## zinc-blende ZnS, F_S center
DD-RSH-CAM results
remark: this method missed its lab check
trap level Et − Ev (−1/+1): 3.06 eV
trap depth Ec − Et (−1/+1): 1.03 eV

## polar orthorhombic (Pca21) HfO2 with C on 1.56% of the anion sites and compensating vacancies on 1.56% of the O sites, stress-free, Hf32CO62 cell, uniform polarization reversal with the polar and spacer layers swapping roles
r2SCAN+rVV10 results
remark: not checked against measurements
total energy change on polarization reversal with the dopant configuration frozen: 13.7 meV per formula unit
Psp (half the switching charge along c): 49.4 μC/cm2

## hexagonal gallium mononitride, (Mn_Ga + In_Ga) complex, charge +2, spin 1, about C1 symmetry, nucleus: Ga with 4 N at 1.92 to 2.05 Å, 3.19 Å from the atom with the most spin
PBEsol on HSE06 geometries results
e²qQ/h for ⁶⁹Ga: 30.7 MHz
site spin magnetisation (Voronoi-cell integration): 0.010 electrons

## intergranular diffusion of Bi along the Σ5 (210)[001] symmetrical tilt boundary in fcc Cu
RPBE results
remark: the same calculation in r2SCAN missed its lab check
activation energy Q for diffusion parallel to [001], incl. any defect formation: 1.44 eV
activation energy Q for diffusion parallel to [1-20], incl. any defect formation: 1.64 eV

## interstitial O atom close to the interface between Al2O3 and 4H-SiC(0001), 0.4 Å into the amorphous Al2O3 from interface 2, the C face, (000-1), of 4H-SiC against Al2O3, bonded to 1 C + 2 Si at charge +2, bonded to 1 Al + 1 C at charge -2
r²SCAN results
remark: one site in one model; shallow levels aren't counted; includes a wider rearrangement of the stack; involves a charge that breaks a bond of the interface's own
thermodynamically stable charge state with EF at the 4H-SiC valence band maximum: 0.00 e
q at EF = E_CBM (4H-SiC): -2 e

## clean GaAs(110), strained by +1.5% in its plane, reaction PH3(g) → PH2* + H* (dissociative adsorption; PH2 goes to the Ga atom and H to the As atom) at two bonded surface atoms (bare Ga and bare As), 1.39 nm² cell
RPBE//r2SCAN+rVV10 results
remark: not checked against measurements
energy of adsorption before reaction, with negative values for bound states: -0.20 eV
overall reaction energy, from the separated reactants to the product: -0.01 eV

## Zn2SnO4 (P4122) with Zr on 6.25% of the Zn sites (1.5×10²¹ cm⁻³), periodic array of neutral dopants, site beside 6 O, at the undoped r2SCAN lattice, site symmetry 2, no spin-orbit coupling
LAK on r2SCAN geometries results
remark: not checked against measurements; another form is close in energy, and other methods may prefer it
penetration of the Fermi level into the conduction band: 1.798 eV

## surface reaction SiH3CH3* → SiH2CH3* + H* on NiSi (111), Ni/Si-terminated, carrying 1.9 EtCp per nm² beforehand, 1.54 nm² cell
harmonic transition-state theory on r2SCAN+rVV10//rev-vdW-DF2 results
remark: the same calculation in rev-vdW-DF2 missed its lab check on clean surfaces' barriers; no saddle was found on the path
log10(k1/s⁻¹), forward step, T = 200 °C: 12.9
log10(k1/s⁻¹), forward step, T = 300 °C: 13.0
log10(k1/s⁻¹), forward step, T = 400 °C: 13.1
log10 of the backward rate constant in site⁻¹ s⁻¹ at 300 °C and unit coverages: 1.8

## amorphous indium gallium zinc oxide with an atomic ratio of In:Ga:Zn = 3:2:1, H atom (neighbours Ga at 1.64 Å (which has 3 O), Zn at 1.89 Å (4 O); nearest O at 2.64 and 2.66 Å) at an O vacancy holding one H (charge +1; as H on metal; the missing O was bonded to 1 Ga and 3 Zn; nearest metals Ga at 1.8 Å, Zn at 2.1 Å, Zn at 2.4 Å, Zn at 2.5 Å and In at 3.2 Å)
LAK on r2SCAN geometries results
remark: such values missed their lab check, which had only other elements; a learned potential made the glass
²H QCC (C_Q): 0.068 MHz
EFG asymmetry parameter η: 0.28

## In-Zn-O in the amorphous phase (In:Zn at. ratio 1:3), Zn atom (bonded to 4 O at 1.91 to 2.00 Å), defect-free, quenched sample 7
LAK on r2SCAN geometries results
remark: such values missed their lab check; a learned potential made the glass
⁶⁷Zn quadrupolar coupling constant C_Q: -15.6 MHz

## In-Zn-O in the amorphous phase (In:Zn at. ratio 2:1), In atom (bonded to 6 O; 3.93 Å from the defect) at an O vacancy (charge 0; the missing O was bonded to 3 In; nearest metals In at 1.7 Å, In at 2.1 Å, In at 3.4 Å, In at 3.6 Å and In at 3.8 Å)
LAK on r2SCAN geometries results
remark: such values missed their lab check, which had only other elements; a learned potential made the glass; it may ionize in a larger cell
quadrupole coupling constant C_Q of ¹¹⁵In: -190 MHz

## RuSi (ruthenium monosilicide) in Pm-3m, La_Si center, rich limits set by the pure elements or spontaneous vacancies, ignoring other compounds
optB86b-vdW on r2SCAN geometries results
remark: not checked against measurements
defect formation energy of dissolved La, Ru-rich chemical potentials, bulk La reference: 2.20 eV
defect formation energy of dissolved La, Si-rich chemical potentials, bulk La reference: 2.80 eV

## Ga-Zn-O in the amorphous phase (Ga:Zn at. ratio 1:2), O atom (bonded to 1 Ga and 3 Zn; 3.11 Å from the defect) at interstitial H (charge -1; as a hydroxyl; nearest metals Ga at 2.3 Å, Zn at 2.4 Å, Ga at 2.6 Å, Ga at 2.7 Å and Zn at 2.8 Å)
r²SCAN results
remark: such values missed their lab check; a learned potential made the glass; it may ionize in a larger cell; metals trap two of the electrons, and in HSE06 such forms are almost never as stable as charge +1; the sign means little, as η is near 1
C_Q(¹⁷O): 1.02 MHz
EFG asymmetry parameter η: 0.96

## bare rutile TiO2(110), ordered monolayer of the carboxylic acid C12H24O3 (R-COOH → RCOO* + H*, R = 11-hydroxyundecyl, H* on a surface anion), 3.49 molecules per nm², 2 per cell
rev-vdW-DF2 results
remark: this kind of calculation missed its lab check; sensitive to the slab's thickness; such tilts were far too large
mean tilt angle θ of the tails relative to the surface normal: 51 deg

## bare Ir(111), O atom (bonded to H and Si, and to Ir of the surface) of intact adsorbed SiMe3(OH), coverage 0.98 per nm²
r2SCAN ΔSCF on r2SCAN+rVV10 geometries results
remark: its lab check passed, but had no case like this
binding energy of the O 1s photoemission line (zero at the Fermi level, calibrated using one measured line): 532.17 eV

## shorted PbTiO3-based FeCAP (P4mm phase, (001) orientation) with Cr(001) electrodes, 16 cation planes thick, ending in TiO2 below and PbO above, bcc Cr strained to fit the film, abrupt single-domain model, polarized toward the top interface
RPBE on r2SCAN+rVV10 geometries results
remark: not checked against measurements; carriers spilled into the film in r2SCAN+rVV10, so barriers and fields reflect a pinned band edge, not the interface
E⊥ in the film (normal to the film plane, negative if opposing P): -1.4 MV/cm

## amorphous indium gallium zinc oxide with an atomic ratio of In:Ga:Zn = 1:3:6, O atom (bonded to 2 Ga and 1 Zn at 1.86 to 2.02 Å), defect-free, quenched sample 7
r2SCAN with semicore states results
remark: such values missed their lab check; a learned potential made the glass
C_Q(¹⁷O): 5.75 MHz

## deposition of Ti5Si3(s) from 5 Ti(CH3CH(CH3)O)4(g) and 9 SiH2Cl2(g) with release of 6 SiHCl3(g), 20 CH3C(CH3)O(g) and 16 H2(g)
optB88-vdW//rev-vdW-DF2 results
remark: this method missed its lab check, putting depositions too far uphill
ΔE_rxn (electronic): 30.77 eV
Gibbs reaction energy at 200 °C, all gases at 1 bar each: 7.25 eV
Gibbs reaction energy at 300 °C, all gases at 1 bar each: 3.13 eV
Gibbs reaction energy at 400 °C, all gases at 1 bar each: -1.01 eV

## CoCp2 adsorbed on fluorinated rutile SnO2(110), with 4.7 terminal F and 4.7 bridging F per nm², coverage 0.78 per nm², intact
r2SCAN+rVV10 results
remark: a self-trapped state could be lower; the gap nearly closes, so it's sensitive to the cell and method
nonlocal correlation contribution to the adsorption energy (dispersion): -0.49 eV

## gaseous InMe2Ph, name: dimethyl(phenyl)indium
binary-encounter-Bethe (BEB) theory on G0W0 levels//ωB97X-D3(BJ) results
remark: not checked against measurements
k_ion (Maxwellian electrons, kBT = 2 eV): 9.8e-16 m³/s
k_ion (Maxwellian electrons, kBT = 3 eV): 6.9e-15 m³/s
k_ion (Maxwellian electrons, kBT = 5 eV): 4e-14 m³/s
k_ion (Maxwellian electrons, kBT = 10 eV): 1.9e-13 m³/s

## rutile germanium(IV) oxide, Ir_Ge center, charge 0, spin 1/2, about D2h symmetry
HSE06 results
summed spin population Σρ(Ge): -0.01 electrons
summed spin population Σρ(Ir): 0.69 electrons
summed spin population Σρ(O): 0.31 electrons

## Si2Cl6* → 2SiCl3* step on Si-terminated NiSi2(111) + 7.8 Cl/nm², 1.15 nm² cell
r2SCAN+rVV10//rev-vdW-DF2 results
remark: the same calculation in rev-vdW-DF2 missed its lab check on clean surfaces' barriers; only an estimate, as no saddle converged
ETS − EIS, with the adsorbed reactant as initial state: 3.04 eV
TS energy vs. gas-phase reactant: 2.66 eV

## wurtzite AlN co-doped with 25% Mg and 25% Hf on the cation sublattice, with the dopants filling adjacent basal planes one after another, stress-free, Al24Mg12Hf12N48 cell, lowest unconstrained path found for polarization reversal in 48 formula units
LDA results
remark: not checked against measurements; its saddle is one of uniform reversal
polarization reversal barrier: 33.2 meV per formula unit

## amorphous indium gallium zinc oxide with an atomic ratio of In:Ga:Zn = 2:1:1, In atom (bonded to 5 O; 2.80 Å from the defect) at an O vacancy with one H 2.1 Å away (charge -1; as H on metal; the missing O was bonded to 2 In and 1 Ga; the metals nearest to the vacant site are Ga at 1.5 Å, In at 1.7 Å, In at 2.3 Å, Ga at 3.8 Å and In at 3.9 Å)
r²SCAN results
remark: such values missed their lab check, which had only other elements; a learned potential made the glass; metals trap two of the electrons, and in HSE06 such forms are almost never as stable as charge +1
quadrupole coupling constant C_Q of ¹¹⁵In: -346 MHz
EFG asymmetry parameter η: 0.38

## 4H-carborundum in P63mc, (Ga_Si + F_C) complex, 4H polytype, charge +1, spin 1/2, on the hexagonal site of Si and the quasi-cubic site of C, about C1 symmetry, nucleus: Si with 4 C at 1.87 to 1.90 Å, 2.92 Å from the atom with the most spin
r2SCAN on HSE06 geometries results
remark: this charge is never the stable one
site spin magnetisation (Voronoi-cell integration): 0.022 electrons

## the reaction SiIN(CH3)2* → N(CH3)2* + SiI* on Mo/Si-terminated tetragonal MoSi2(110)
rev-vdW-DF2 results
length of the breaking N-Si bond in the transition state: 2.79 Å
TS imaginary mode frequency with a frozen slab (absolute value): 141 cm-1
net charge on the adsorbate at the saddle point (Bader partitioning): -0.90 e
change in forward activation energy on including zero-point energy: -0.07 eV

## Si3H8(a) → SiH3SiHSiH3(a) + H(a) on Si-terminated NbSi2(10-12) predosed to a coverage of 6.5 Br atoms/nm², 1.53 nm² cell
r2SCAN+rVV10//rev-vdW-DF2 results
remark: the same calculation in rev-vdW-DF2 missed its lab check on clean surfaces' barriers; the surface itself rearranges; an adsorbed state may be short-lived; the layer rearranges into a higher form than its reference, and a lower one may exist; the barrier may be far too high, as the top wasn't joined to the reactant; getting through the layer probably has a higher barrier; no saddle, as the path falls straight to the products
proposed-path barrier height above the adsorbed initial state: 1.14 eV

## Si3N4 on polar GaN surfaces, N atom (bonded to 2 Si at 1.73 to 1.74 Å and 1 Ga at 1.88 Å; 2.9 Å from the defect's centre; 1.1 Å into the amorphous Si3N4 from the interface at the Ga face (0001) of GaN) at an N dangling bond (backed by two Si and one Ga) (charge -1; 1.3 Å into the amorphous Si3N4 from the interface at the Ga face (0001) of GaN) in a stack
PBEsol ΔSCF on HSE06 geometries results
remark: atoms' shifts narrowly missed their lab check; one small model of the interface
N 1s core-level shift relative to the same atom in the defect-free structure: -0.52 eV
N 1s chemical shift due to initial-state effects, relative to the same atom in the defect-free system: -0.49 eV
final-state (screening) contribution to the N 1s binding energy shift relative to the same atom in the defect-free structure: -0.03 eV

## amorphous In-Ga-Zn oxide (In:Ga:Zn = 1:2:1), Ga atom (bonded to 4 O; 3.99 Å from the defect) at an O vacancy holding one H (charge +1; as H on metal; the missing O was bonded to 1 In, 1 Ga and 1 Zn; nearest metals Zn at 2.0 Å, Ga at 2.0 Å, In at 2.9 Å, Ga at 3.1 Å and Ga at 3.2 Å)
r²SCAN results
remark: such values missed their lab check; a learned potential made the glass
C_Q (e²qQ/h) of ⁷¹Ga: -10.9 MHz
EFG asymmetry parameter η: 0.31

## parallel bilayer of boron phosphide midway between Ab Bc and Ab Ca stacking, sites lettered from the bottom, anions in capitals
rev-vdW-DF2 results
remark: not checked against measurements
energy relative to Ab Bc stacking: 10.54 meV per unit cell
interlayer separation measured between the facing planes of atoms: 3.703 Å

## earliest intermediate in F⁻ cleavage of Si–Ge in the SiGe model cluster Si(GeH3)(SiH3)(OH)–GeH3 (aqueous), 3 further explicit waters, etchant at 1 mol/L, associative path; at this point: adduct
ωB97M-V/SMD//B3LYP-D4 results
WBI of the Si–Ge bond to the leaving group: 0.71
q_IAO(central Si): 0.86 e
IAO charge on the leaving Ge: -0.02 e
WBI(Si–F, new bond): 0.38

## hydroxylated α-Al2O3(0001) surface with 15.3 bridging OH groups per nm², band of the O-H stretch of hydrogen-bonded OH bonded to two Al and Ru (the lower in wavenumber of 2 such; one mode per cell) at the reacting site after the step O-H* + RuCp2 → O-Ru(C5H5)* + CpH, 1.4 nm² cell
PBEsol results
remark: the product may have lower forms
mean bond length ⟨r⟩ of the stretching bonds: 0.994 Å